When polar orthorhombic (Pca21) Hf0.75Zr0.25O2 with La on 12.5% of the cation sites and compensating vacancies on 3.12% of the O sites (stress-free, one quasi-random Hf21Zr7La4O62 cell) is calculated with r2SCAN+rVV10 (remark: not checked against measurements; uncertain, as one strain is very soft), the K_VRH is 202 GPa and the Hill-averaged shear modulus is 80 GPa.